DFT results

DD-RSH-CAM gives N on Se's site in orthorhombic Sb2Se3 [Pnma] (on the 4c site with 3 Sb neighbours at a mean 2.87 Å) a d_NN(N–Sb) at q = -1 of 2.09 Å and a N dopant offset from the lattice site at q = -1 of 0.82 Å.